Relaxed structures from a DFT study of these cases:
- bulk polar (Pca21) Hf0.5Zr0.5O2; ordered alloy, stress-free
- bulk fcc Pt; stress-free
- a shorted capacitor of polar (Pca21) Hf0.5Zr0.5O2 (111) between Pt(111) electrodes; 6 cation planes thick, ordered alloy, fcc Pt strained to fit the film, abrupt single-domain model

They can include metastable forms, forms that only their symmetry keeps from distorting, and reference structures, such as a clean host or a free molecule. Many lattices were held, and may come from another functional. Learned potentials proposed many of the starting structures, and made any amorphous part.

A periodic stack of film and electrode (2 H, 12 Hf, 48 O, 35 Pt and 12 Zr atoms), relaxed in r2SCAN+rVV10 with its third lattice vector free:
109
Lattice="-3.4862 6.227 0 -7.2698 0 0 0.8741 -1.0955 30.1907" pbc="T T T"
Zr -5.468 2.902 0.004
Hf -1.968 2.965 0.17
O -3.711 1.729 0.543
O -9.327 5.044 0.939
O -7.286 2.76 1.002
O -0.901 0.118 1.707
O -4.896 3.429 1.994
O -7.123 5.946 2.124
O -2.161 2.93 2.311
O -5.765 0.884 2.803
Hf -3.822 1.743 2.779
Zr -7.563 1.823 2.884
Zr -8.963 4.984 3.006
Hf -5.45 5.072 3.081
O -7.223 3.835 3.539
O -2.024 0.923 3.824
O -3.517 4.823 3.903
O -4.372 2.234 4.675
O -8.378 5.552 4.996
O -7.115 1.84 5.095
O -5.64 5.05 5.223
O -1.979 3.012 5.715
Hf -7.3 3.862 5.741
Zr -3.788 3.937 5.842
Zr -1.692 0.885 5.931
Hf -5.447 0.969 6.037
O -3.455 5.95 6.478
O -5.509 3.06 6.78
O -3.5 0.725 6.862
O -7.862 4.351 7.64
O -1.095 1.46 7.93
O -3.323 3.958 8.037
O -5.639 0.939 8.174
O -5.463 5.14 8.645
Hf -0.037 -0.241 8.692
Zr -3.791 -0.178 8.795
Zr -5.178 3.014 8.878
Hf -1.658 3.091 8.989
O -3.451 1.841 9.422
O -6.979 2.856 9.825
O -9.006 5.177 9.751
O -0.618 0.271 10.587
O -4.564 3.606 10.831
O -3.314 -0.17 10.976
O -1.836 3.056 11.128
O -5.47 1.014 11.574
Hf -3.522 1.871 11.59
Zr -7.273 1.944 11.743
Zr -8.643 5.124 11.852
Hf -5.122 5.203 11.956
O -6.882 3.962 12.417
O -1.767 1.088 12.715
O -3.182 4.974 12.747
O -4.24 2.494 13.382
O -4.428 -0.402 13.79
O -6.834 1.933 13.941
O -5.294 5.231 14.118
O -8.867 3.296 14.378
Hf -6.97 4.046 14.576
Zr -3.51 3.916 14.669
Zr -1.362 1.073 14.78
Hf -5.129 1.13 14.874
O -6.817 -0.221 15.131
O -3.207 1.623 15.493
O -5.311 3.172 15.574
H -6.809 -0.346 16.133
H -8.582 3.984 16.616
Pt -7.346 5.144 17.265
Pt -7.91 2.41 17.431
Pt -1.29 -0.204 17.601
Pt -2.736 4.233 17.63
Pt -5.862 0.698 17.696
Pt -3.255 1.573 17.65
Pt -5.341 3.384 17.659
Pt -4.537 0.097 19.997
Pt -6.619 1.907 20.029
Pt -3.981 2.777 19.999
Pt -8.62 3.683 20.008
Pt -6.023 4.563 19.963
Pt -3.392 5.475 20.03
Pt -1.951 1.018 20.054
Pt -3.402 -0.621 22.367
Pt -0.818 0.31 22.44
Pt -5.455 1.169 22.397
Pt -2.844 2.064 22.434
Pt -7.487 2.958 22.398
Pt -4.846 3.836 22.36
Pt -9.525 4.744 22.394
Pt -8.407 3.943 24.742
Pt -5.804 4.843 24.741
Pt 0.291 -0.486 24.757
Pt -4.36 0.386 24.753
Pt -6.381 2.18 24.761
Pt -3.761 3.06 24.766
Pt -1.749 1.273 24.895
Pt -7.282 3.144 27.092
Pt -4.679 4.04 27.144
Pt -9.301 4.975 27.116
Pt -3.219 -0.408 27.223
Pt -0.606 0.448 27.214
Pt -5.222 1.389 27.191
Pt -2.637 2.273 27.241
O -7.309 3.145 29.107
O -0.498 0.241 29.296
O -2.75 2.79 29.403
O -5.046 -0.191 29.721
O -4.919 3.932 29.958
Hf -2.961 4.817 30.008
Zr -6.786 4.844 30.175

A periodic stack of film and electrode (2 H, 12 Hf, 48 O, 35 Pt and 12 Zr atoms), relaxed in r2SCAN+rVV10 with its third lattice vector free:
109
Lattice="-3.4862 6.227 0 -7.2698 0 0 -3.0742 -1.0694 30.1712" pbc="T T T"
Zr -3.894 0.028 -0.001
Zr -5.188 3.331 0.031
Hf -8.992 3.323 0.08
O -3.51 2.058 0.513
O -7.042 3.107 0.943
O -9.057 5.455 0.901
O -0.655 0.465 1.688
O -4.666 3.786 1.999
O -3.388 0.082 2.12
O -9.197 3.293 2.236
O -5.528 1.255 2.753
Hf -3.575 2.107 2.77
Zr -7.325 2.196 2.857
Zr -8.735 5.35 2.982
Hf -5.214 5.439 3.089
O -6.994 4.196 3.505
O -1.779 1.293 3.797
O -10.547 5.179 3.881
O -4.134 2.597 4.651
O -8.134 5.924 4.955
O -6.873 2.203 5.062
O -5.403 5.413 5.205
O -9.012 3.377 5.679
Hf -7.068 4.224 5.725
Zr -3.554 4.296 5.838
Zr -1.452 1.254 5.922
Hf -5.211 1.33 6.025
O -6.996 0.084 6.449
O -3.263 1.093 6.835
O -5.277 3.417 6.757
O -7.631 4.718 7.609
O -8.12 1.828 7.894
O -10.354 4.314 8.005
O -5.398 1.299 8.156
O -5.225 5.502 8.601
Hf -7.069 0.116 8.675
Zr -3.551 0.185 8.787
Zr -4.938 3.375 8.87
Hf -8.693 3.451 8.975
O -3.205 2.2 9.399
O -8.772 5.533 9.72
O -6.745 3.217 9.792
O -7.653 0.626 10.553
O -4.306 3.982 10.799
O -3.077 0.182 10.95
O -8.87 3.419 11.112
O -5.224 1.384 11.562
Hf -3.281 2.234 11.595
Zr -7.05 2.29 11.724
Zr -8.408 5.474 11.826
Hf -4.887 5.553 11.956
O -6.641 4.306 12.375
O -8.808 1.425 12.686
O -10.208 5.404 12.756
O -3.966 2.892 13.369
O -4.189 -0.095 13.737
O -6.626 2.291 13.876
O -5.056 5.569 14.122
O -8.662 3.623 14.401
Hf -6.769 4.368 14.561
Zr -10.529 4.357 14.74
Zr -8.362 1.365 14.775
Hf -4.918 1.464 14.751
O -6.546 0.207 15.264
O -2.996 1.788 15.445
O -5.087 3.466 15.521
Pt -7.306 5.077 17.216
Pt -5.852 0.6 17.382
Pt -7.883 2.438 17.394
Pt -8.483 -0.231 17.498
Pt -3.211 1.526 17.494
Pt -9.911 4.224 17.53
Pt -5.295 3.337 17.569
Pt -4.35 0.448 19.726
Pt -6.362 2.225 19.822
Pt -5.802 4.903 19.845
Pt -6.957 -0.435 19.899
Pt -8.986 1.347 19.863
Pt -11.002 3.127 19.908
Pt -8.388 4.016 19.852
Pt -10.047 0.273 22.15
Pt -6.822 3.822 22.148
Pt -5.375 -0.615 22.192
Pt -7.411 1.165 22.18
Pt -4.788 2.045 22.189
Pt -11.474 4.724 22.244
Pt -9.458 2.937 22.259
Pt -3.768 -0.762 24.471
Pt -8.413 0.151 24.535
Pt -5.802 1.015 24.528
Pt -7.845 2.802 24.491
Pt -5.224 3.687 24.518
Pt -10.487 1.877 24.641
Pt -9.896 4.562 24.623
Pt -9.43 -0.912 26.842
Pt -6.206 2.67 26.842
Pt -6.776 -0.019 26.927
Pt -8.19 4.459 26.875
Pt -4.108 0.914 27.011
Pt -8.777 1.81 26.976
Pt -10.826 3.565 26.982
H -6.476 0.321 28.416
H -8.836 0.343 28.571
O -11.025 3.554 29.008
O -4.232 0.603 29.2
O -6.485 3.203 29.477
O -8.777 0.197 29.573
Hf -3.25 -1.043 29.972
O -8.645 4.306 30.005
